glassy InGaZnO₄, O atom (bonded to 1 In and 2 Ga; 1.86 Å from the defect) at interstitial H (charge +1; as a hydroxyl; nearest metals Ga at 2.4 Å, Ga at 2.6 Å, In at 2.7 Å, In at 2.8 Å and In at 2.8 Å)
functional: r²SCAN
remark: such values missed their lab check; a learned potential made the glass
quadrupole coupling C_Q of ¹⁷O: 4.92 MHz
field-gradient asymmetry η: 0.59